DFT results

Heusler SnNi2Li, DFT-r2SCAN optimised crystal structure / LAK (remark: the lattice has imaginary phonons at 295 K in one or more functionals) / ⟨vF⟩: 6.05 ×10⁵ m/s
SnPdSc in P-62c, hexagonal, DFT-r2SCAN optimised crystal structure / r²SCAN / ⟨vF⟩: 3.23 ×10⁵ m/s
BaSb3 in C2/m, monoclinic, structure relaxed with r2SCAN, axes chosen so that a > b > c / r2SCAN+SOC (remark: without dispersion, so weakly bound layers or chains may lie too far apart) / ⟨vF⟩: 5.32 ×10⁵ m/s
PdScGe in P-62m, hexagonal, DFT-r2SCAN optimised crystal structure / r²SCAN / ⟨vF⟩: 4.17 ×10⁵ m/s